First-principles data

formula  symmetry  case  method  remark  computed band gap [eV]  experiment
BC2N  Pmm2  -2.25% biaxial strain in the (100) plane  GW (G₀W₀@PBE)  -  3.11  unstrained BC2N (phase not stated): band gap = 2.1 eV (indirect, high-resolution EELS)
Na$_2$LiInP$_2$  No. 115  -  GGA-PBE  -  0.45  -
ZrWO$_5$  No. 107  under 4.5 GPa pressure  GGA-PBE  -  1.51  -
Sc$_2$InGaO$_6$  No. 1  P1 site ordering, fraction of unlike pairs = 50%  r²SCAN  doubtful: the cells may differ in a second way, such as a distortion that only some of them made, so their differences needn't come from the stated change  3.23  -